Computed values

Ru(0001)-(2×2) with 0.25 ML of O in hcp sites, C atom (bonded to 3 H and O) of intact adsorbed MeOH, coverage 0.99 per nm² by RPBE ΔSCF on r2SCAN+rVV10 geometries → carbon 1s electron binding energy below the Fermi level after calibration against a single experimental peak 286.31 eV
twofold-coordinated N with a dangling bond (bonded to two Si) near Si3N4/Al0.25Ga0.75N interfaces on polar Al0.25Ga0.75N faces, 1.8 Å into the amorphous Si3N4 from interface 2, the N face, (000-1), of Al0.25Ga0.75N against Si3N4, total charge 0, reaction: among the atoms of N• + H2, a step that breaks N-H and N-H and forms N-Si, N-H and Si-H by LC-ωPBE (remark: one path at one site in one model; a more direct path may be much lower; the dangling bond's spin starts on another atom; more than one step, with one saddle converged; not checked against measurements) → forward barrier height 2.40 eV
gaseous [Al(SiMe3)3]2 by PBE0-D3(BJ) → closest Al-Si separation between the central atom and its ligands 2.490 Å, longest Al-Si bond length, centre to ligand 2.669 Å, intrinsic atomic orbital charge on the central Al 0.01 e, QTAIM charge on the central Al 1.82 e, spacing between the two central atoms 2.608 Å
amorphous In-Zn-O with In:Zn = 1:3, Zn atom (bonded to 5 O; to 4 O without the defect; 3.64 Å from the defect) at an O vacancy holding one H (charge +1; as H on metal; the missing O was bonded to 2 In and 2 Zn; nearest metals Zn at 1.8 Å, In at 2.2 Å, In at 2.4 Å, Zn at 2.6 Å and Zn at 3.0 Å) by r²SCAN (remark: not checked against measurements; a learned potential made the glass; without the cell's charged background, about 0.2 eV higher per unit of positive charge; with the core hole its sign may differ) → initial-state Zn 1s core-level binding energy shift relative to the Zn average in the defect-free film -0.05 eV, initial-state Zn 1s core-level binding energy shift relative to the same atom in the defect-free structure -0.07 eV
Cu in Fm-3m, decohesion at a (111) layer of interstitial hydrogen atoms, 9.04 H per nm² or 1 per 2 primitive cells of the plane, neutral cell, cut between atomic planes 2.06 Å apart by r2SCAN+rVV10 on r2SCAN geometries (remark: not checked against measurements) → rigid ΔW_sep per H atom (doped minus pure crystal) -0.60 eV, maximum traction under rigid separation (estimated at the r2SCAN peak-traction opening) 18.9 GPa, relative change in maximum cleavage stress with respect to the pristine crystal, estimated at the separation where the r²SCAN traction peaks -21.5 %
the reaction TiI4* + AlI2* → AlI3* + TiI3* on Al-terminated Al3Ti(110) by harmonic transition-state theory on r2SCAN+rVV10//rev-vdW-DF2 (remark: the same calculation in rev-vdW-DF2 missed its lab check on barriers; may include the slab's own magnetism; close to its periodic image, so may depend on the cell's size; further bonds break past the saddle) → log10(kf/s⁻¹) at 200 °C, per site at unit coverages 9.5, log10(kf/s⁻¹) at 300 °C, per site at unit coverages 10.0, log10(kf/s⁻¹) at 400 °C, per site at unit coverages 10.4, log10 of the backward rate constant in site⁻¹ s⁻¹ at 300 °C and unit coverages 9.5
diamond-cubic Ge, substitutional Mn dopant, net spin 4 μB at charge -1 and 5 μB at charge -2 by DD-r2SCAN (remark: such values missed their lab check) → emission FWHM at 0 K for electron capture in charge state -1 0.06 eV, PL band width W(0 K) for hole capture by the -2 state 0.05 eV
a-In–Ga–Zn–O with cation ratio In:Ga:Zn = 1:1:2, O atom (bonded to 1 In and 3 Zn; 3.79 Å from the defect) at an O vacancy holding one H (charge +1; as H on metal; the missing O was bonded to 1 In, 1 Ga and 2 Zn; nearest metals Zn at 1.9 Å, Ga at 1.9 Å, In at 2.2 Å, Zn at 2.4 Å and In at 3.4 Å) by LAK on r2SCAN geometries (remark: such values missed their lab check; a learned potential made the glass; the sign means little, as η is near 1) → electric quadrupole coupling constant C_Q of the O-17 nucleus -2.54 MHz
bare C54-TiSi2(001), tricarbonyl(trimethylenemethane)ruthenium adsorbed on a full inhibitor layer of 3-hexyne (bound by hexyne → C6H9* + H*; 2.6 per nm²), 1.57 nm² cell by r2SCAN+rVV10 (remark: not checked against measurements; the slab has a lower form) → E_ads of the molecule (negative = bound) -0.43 eV
Ne–Al pair (neutral atoms, isolated), lowest electronic state found, relative to the separate atoms by scalar-relativistic LDA (remark: not checked against measurements) → interatomic potential at 1.5 Å 2.987 eV, interatomic potential at 1.6 Å 2.035 eV, interatomic potential at 1.8 Å 0.984 eV, interatomic potential at 2 Å 0.467 eV, interatomic potential at 2.2 Å 0.197 eV, interatomic potential at 2.4 Å 0.057 eV
O_i in a-In-Ga-Zn-O (In:Ga:Zn = 1:3:2), at a site where it rests at charge 0 as a peroxide ion, with O bonded to Ga at 1.96 Å, Zn at 2.13 Å, and O bonded to Ga at 1.94 Å, Ga at 2.19 Å by DD-PBE0 (remark: a learned potential made the glass; not checked against measurements, and a related check on crystals missed; a single hole may be bound too weakly; one site in one model) → effective two-electron correlation energy (U_eff) -1.22 eV
glassy Zn2SiO4, reaction Si-O + HF → Si-F + H-O of one molecule with one Si-O bond, lowest found in a search over such bonds by r2SCAN on r2SCAN+rVV10 geometries (remark: the same calculation in r2SCAN+rVV10 missed its lab check on reaction energies; a learned potential made the glass; the search is unsure in glasses with a metal) → energy of reaction from the separated gas molecule and glass, negative when energetically favored -0.95 eV
non-crystalline Al3Zr, melt-quenched by LDA on PBEsol geometries (remark: a learned potential made the glass) → electronic density of states at the Fermi energy 0.47 states/(eV atom), energy above the I4/mmm crystal 0.255 eV/atom
bare W(110), reaction Mo(cht)(CO)3 → Mo(cht)(CO)2* + CO* (Mo(cht)(CO)3 = tricarbonyl(cycloheptatriene)molybdenum) at a full inhibitor layer of acetic acid (bound by AcOH → C2H3O2* + ½ H2; 7.4 per nm²), less one molecule per cell,, 1.48 nm² cell by rev-vdW-DF2//r2SCAN+rVV10 (remark: not checked against measurements; a lower path may exist; an unconfirmed saddle) → ΔETS (vs. separated reactants) 1.66 eV, activation barrier from the adsorbed state 2.11 eV, change in transition-state energy due to the inhibitor (inhibited − uninhibited, most favorable site on each) 6.88 eV
quartz (SiO2) in P3_221, Cu substituting for Si, in its lowest form at each charge by HSE06 (remark: the supercell may bias an open shell's anisotropy; not checked against measurements) → lowest eigenvalue of the elastic dipole tensor in charge state -1, with the Fermi level at the VBM (positive for lattice expansion) -0.9 eV, P2 (principal elastic dipole components ordered P1 ≤ P2 ≤ P3, positive = expansive), q = -1, EF = E_VBM 0.3 eV, P_max(q = -1, EF = E_VBM), largest eigenvalue of the elastic dipole tensor (positive = expansion) 4.8 eV
the reaction TaNBr2* → TaBr2* + N* on N-terminated ε-TaN(10-11) by harmonic transition-state theory on r2SCAN+rVV10//rev-vdW-DF2 (remark: the same calculation in rev-vdW-DF2 missed its lab check on barriers; the saddle has no imaginary mode on a rigid slab) → log10 k_fwd (s⁻¹) at 200 °C -6.1, log10 k_fwd (s⁻¹) at 300 °C -2.7, log10 k_fwd (s⁻¹) at 400 °C -0.4, log10 of the backward rate constant in site⁻¹ s⁻¹ at 300 °C and unit coverages 8.5